am-InGaZnO4, Zn atom (bonded to 4 O; 3.83 Å from the defect) at an O vacancy (charge 0; the missing O was bonded to 1 In, 1 Ga and 2 Zn; nearest metals Zn at 1.5 Å, Ga at 2.0 Å, Zn at 2.3 Å, In at 2.9 Å and Ga at 3.3 Å) | LAK on r2SCAN geometries (remark: such values missed their lab check; a learned potential made the glass) | electric quadrupole interaction constant C_Q(⁶⁷Zn): 20.6 MHz